r2SCAN+rVV10 gives W_4 adsorbed on O-for-N substituted TiN(111) (the next N layer fully replaced by O) (most stable structure that is 3D or stands on the surface) (remark: an idealized termination) a shortest W-W distance within the cluster of 2.33 Å, a shortest distance to a surface O atom of 2.00 Å, a net Bader charge on the cluster of 2.17 e, a net Hirshfeld spin moment on the cluster of 0.0 μB and an adhesion energy against the free cluster frozen in this shape (positive if bound) of 6.21 eV.